First-principles data

- boric oxide (B₂O₃) [P3₂]: PBEsol, of the electrons alone, at long wavelengths refractive index n 1.753, birefringence magnitude 0.002 [observed: B2O3 (amorphous, dense glass): refractive index = 1.468 (at 589 nm, densified glass); B2O3 (hexagonal, P3121): size of the birefringence = 0.033]
- Ba₃GeO [Imma], element: Ba: PET-OMAD, harmonic, on a structure that the potential relaxed and DFT didn't wavenumber of the lowest-lying q = 0 optical phonon computed with an ML potential (negative for an unstable mode) 9 1/cm, highest Γ-point phonon frequency without LO-TO splitting (machine-learning potential) 296 1/cm, minimum phonon frequency over cell-doubling q-points with a machine-learned interatomic potential (negative values denote imaginary frequencies) -38 1/cm, frequency of the most unstable phonon mode with a machine-learned interatomic potential (negative, or 0 if all modes are stable) -38 1/cm, highest phonon frequency from a machine-learned interatomic potential 309 1/cm
- BaBiH [I4/mmm]: r²SCAN+rVV10 cell volume per atom 30.7 Å³/atom
- Y₃Te₄ [I4̄3d], spin polarization neglected: DFT-r2SCAN formation energy -1.53 eV/atom